Compound & Symmetry & Case & Theory & Remark & Result \\
\hline
ordered Hf$_{0.5}$Zr$_{0.5}$O$_2$ & Pc, monoclinic & $\mathrm{N_{O}}$-$\mathrm{La_{Zr}}$ pair, polar orthorhombic phase, Hf and Zr in alternate (001) planes, charge +1, spin 1/2, on the O site with 2 Hf and 2 Zr at a mean 2.19 Å, about C1 symmetry, nucleus: Zr with 6 O at 1.97 to 2.25 Å and 1 N at 2.17 Å, 2.17 Å from the atom with the most spin & r2SCAN on HSE06 geometries & the sign means little, as η is near 1 & ⁹¹Zr quadrupole coupling constant C$_Q$ 39.0 MHz \\
cubic GaAs & - & $\mathrm{Zr_{Ga}}$ defect, charge 0, spin 1/2, about D2 symmetry, nucleus: Zr with 4 As at 2.61 Å, part of the defect and with the most spin & PBEsol on HSE06 geometries & not checked against measurements & ⁹¹Zr quadrupole coupling constant C$_Q$ -24.5 MHz \\
monoclinic ZrO$_2$ & P2$_1$/c, monoclinic & $\mathrm{Vac_{O}}$-$\mathrm{La_{Zr}}$ pair, charge +2, spin 1/2, on the O site with 3 Zr at a mean 2.09 Å, about C1 symmetry, nucleus: Zr with 6 O at 1.98 to 2.15 Å, 2.15 Å from the atom with the most spin & PBEsol on HSE06 geometries & - & ⁹¹Zr quadrupole coupling constant C$_Q$ 51.1 MHz; net unpaired spin inside the atomic Voronoi polyhedron -0.017 electrons \\
wurtzite AlN & - & $\mathrm{H_{i}}$-$\mathrm{Zr_{Al}}$ pair, charge +1, spin 1/2, about Cs symmetry, nucleus: Zr with 5 N at 2.04 to 2.90 Å and 1 H at 2.09 Å, part of the defect, 2.09 Å from the atom with the most spin & r2SCAN on HSE06 geometries & this charge is never the stable one; the sign means little, as η is near 1 & ⁹¹Zr quadrupole coupling constant C$_Q$ -24.7 MHz \\
hexagonal La2O3 & P-3m1 & Hf on La's site next to Zr on La's site, charge +1, spin 1/2, about Cs symmetry, nucleus: Zr with 5 O at 2.05 to 2.16 Å, part of the defect and with the most spin & HSE06 & this charge is never the stable one; the sign means little, as η is near 1 & ⁹¹Zr quadrupole coupling constant C$_Q$ 47.8 MHz; asymmetry of the EFG tensor 0.99 \\
monoclinic HfO2 & P21/c & Y on Hf's site next to Zr on Hf's site, charge 0, spin 1/2, about C1 symmetry, nucleus: Zr with 7 O at 1.99 to 2.26 Å, part of the defect, 3.72 Å from the atom with the most spin & DD-PBE0 on HSE06 geometries & the sign means little, as η is near 1 & ⁹¹Zr quadrupole coupling constant C$_Q$ -28.6 MHz \\
quartz (SiO$_2$) & P3$_2$21, trigonal & $\mathrm{Na_{i}}$-$\mathrm{Zr_{Si}}$ pair, charge 0, spin 1/2, about C1 symmetry, nucleus: Zr with 4 O at 1.97 to 2.06 Å, part of the defect and with the most spin & PBEsol on HSE06 geometries & not checked against measurements; this charge is never the stable one & ⁹¹Zr quadrupole coupling constant C$_Q$ 69.5 MHz \\
zircon (ZrSiO$_4$) & - & $\mathrm{Vac_{Si}}$-$\mathrm{P_{Si}}$ pair, charge 0, spin 1/2, about Cs symmetry, nucleus: Zr with 8 O at 2.11 to 2.26 Å, 2.15 Å from the atom with the most spin & DD-PBE0 on HSE06 geometries & - & ⁹¹Zr quadrupole coupling constant C$_Q$ -22.5 MHz; net unpaired spin inside the atomic Voronoi polyhedron -0.018 electrons \\